Computed values

crystal  space group  method  result
AgAu2Zn  Imm2  r2SCAN meta-GGA  (ρλ)_max (worst transport axis) 10.6 ×10⁻¹⁶ Ω m²
La2RuAu3Al4  P-4m2  r2SCAN meta-GGA  (ρλ)_max (worst transport axis) 44.2 ×10⁻¹⁶ Ω m²
CaCu₄ZnGa₂  R3̄m  r2SCAN meta-GGA  (ρλ)_max (worst transport axis) 16.7 ×10⁻¹⁶ Ω m²
Tl₃Mn₂ZrSe₆  C2/m  r2SCAN+rVV10  (ρλ)_max (worst transport axis) 76.9 ×10⁻¹⁶ Ω m²; transport spin polarisation 53 %
Pd₃CuAu₄  C2/m  r2SCAN meta-GGA  (ρλ)_max (worst transport axis) 12.9 ×10⁻¹⁶ Ω m²
Ca₂RuPt₃Ge₄  P4̄m2  r2SCAN meta-GGA  (ρλ)_max (worst transport axis) 37.3 ×10⁻¹⁶ Ω m²
La₂Rh₃ZnP₄  P4̄m2  r2SCAN meta-GGA  (ρλ)_max (worst transport axis) 44.9 ×10⁻¹⁶ Ω m²
Pd₅SbAs  P4/mmm  r2SCAN meta-GGA  (ρλ)_max (worst transport axis) 14.2 ×10⁻¹⁶ Ω m²